Calculated properties

Calculations on willemite-II Si3N4 (I-43d) with HSE06 yield a calculated band-gap energy of 5.44 eV. In the lab, Si3N4 (amorphous) shows a band gap of 5.0 eV (stoichiometric).
Calculations on Hf2Zr3O10 (R-3m) (+1% biaxial strain in the (0001) plane) with RPBE yield a calculated band-gap energy of 3.46 eV.
With PBE, we obtain for Ge2Sb2Te5 (P-1) (P-1 order with 50% unlike pairs) a V/N of 32.9 A^3/atom.
Calculations on CdHg2S3 (Cm) (-3% biaxial strain in the (100) plane) with TPSS (remark: doubtful: so small a gap may close between the k-points) yield a calculated band-gap energy of 0.05 eV.
With r2SCAN, we obtain for Hf5ZrCN5 (P3m1) (at 8 GPa) a V/N of 11.5 A^3/atom.
Calculations on CuMn7C2 (P4/mmm) with PET-OMat-S (machine-learned potential) yield an E_form of 0.07 eV per atom.
Calculations on Ge3Sn3N8 (P-6) with GLLB-SC yield a calculated direct band gap of 1.685 eV.
Calculations on Fe3GaBi (R-3m) (+1.6% biaxial strain in the (0001) plane) with PBEsol yield a mean density of states in a window of roughly ±0.2 eV centred on EF of 0.646 states/eV per atom, a spin polarization near the Fermi level of -3.67 % and a maximum spin magnetic moment on a single atom of 2.213 μB.